| Formula | Space group | Functional | Formation energy [eV per atom] | lab value |
|---|---|---|---|---|
| KMo2TcTe3 (potassium molybdenum technetium telluride) | Pm | r2SCAN+rVV10 | -0.51 | - |
| Li-Cd-In compound Li2Cd2In | R-3m | r²SCAN | -0.26 | - |
| stannous sulfide (SnS) | I41/amd | r2SCAN+rVV10 | -0.50 | SnS (Pnma): formation enthalpy -100 kJ/mol, or -0.5182 eV/atom (298 K) |
| PdSeF | P42/mmc | r2SCAN+rVV10 | -0.88 | - |
| Li3BiTe3 (lithium bismuth telluride) | R-3 | r2SCAN+rVV10 | -0.78 | - |
| NH4I | P4/nmm | rev-vdW-DF2 | -0.43 | NH4I (Fm-3m): formation enthalpy -201.4 kJ/mol (298 K) |
| ZrNbGe2 (zirconium niobium germanide) | Cmcm | r²SCAN | -0.55 | - |
| K-Ca-Bi compound K4CaBi2 | R-3m | r2SCAN+rVV10 | -0.52 | - |
| RaSCl6 | R-3m | r2SCAN+rVV10 | -1.25 | - |
| TlGaO3 | P63/mmc | r²SCAN | -1.41 | - |
| zirconium(I) chloride (ZrCl) | R-3m | r2SCAN+rVV10 | -1.59 | formation enthalpy -63 kcal/mol (single crystal, 298.15 K) |
| LiCo4AlO8 | F-43m | r²SCAN | -1.82 | - |
| Sr2Cl | P-3m1 | r²SCAN | -1.34 | - |
| AgS2 | Cc | r²SCAN | -0.01 | - |
| Y-Pd-In compound Y2PdIn | Fm-3m | r²SCAN | -0.69 | - |
| AlTi4GeC2 | P-6m2 | r²SCAN | -0.84 | - |